First-principles data

Task: estimate the r2SCAN+rVV10 result for PdSi3As4 (space group I-42m).
Answer: calculated energy gap 0.00 eV

Task: estimate the r2SCAN+rVV10 result for SCl₂ (space group P-42₁m).
Answer: calculated energy gap 2.00 eV

Task: estimate the r2SCAN+rVV10 result for LaPS (space group Pnma) (remark: without LO-TO splitting).
Answer: highest optical phonon frequency at Γ 441 cm⁻¹

Task: estimate the DD-RSH-CAM with spin-orbit coupling result for PbBrCl₃ (space group P2₁/m).
Answer: calculated DD-RSH-CAM minimum direct gap minus fundamental gap 0.35 eV

Q: What does r²SCAN give for KBH4 (space group R3m)?
A: The static dielectric constant ε0 is 3.7.

Q: What does the Bethe-Salpeter equation (on r2SCAN's bands) give for KAsS₂ (space group Cc)?
A: The BSE binding energy of the lowest singlet exciton is 0.787 eV, the splitting between the lowest singlet and the lowest bright exciton is 0.000 meV, the total oscillator strength f_tot of the first bright exciton is 1.16 per nm³, the first bright exciton's oscillator strength in its most strongly absorbed polarisation is 3.5 per nm³ and the ΔEST is 299.2 meV.

Task: estimate the r²SCAN result for Ca6Y2NiGe (space group Amm2).
Answer: calculated energy gap 0.00 eV

Q: What does r²SCAN give for LiBiS₂ (space group R-3m)?
A: The density is 5.40 g/cm3, the formation energy ΔEcp relative to the most competing phases is -5 meV atom⁻¹ and the atomization energy per atom is 3.29 eV per atom.